Simulation summary

compound & theory & result \\
\hline
10-nm-thick Hg-doped Ga₁₈In₁₈N₃₆ & VASP (HSE06 on PBE+U geometries) & level above the valence edge 0.7562 eV; barrier to electron capture 0.249 eV; log10 of the SRH lifetime -6.90 s \\
strontium in Ga₃₀In₆N₃₆ & VASP (PBE) & level above the valence edge 0.5164 eV; log10 of the hole capture coefficient -6.41 cm³/s; DLTS peak temperature 242 K; luminescence energy 1.80 eV \\
strontium in GaN & VASP (PBE+U) & level above the valence edge 0.9905 eV; barrier to hole capture 0.154 eV; log10 of the hole capture coefficient -7.11 cm³/s; luminescence energy 1.82 eV \\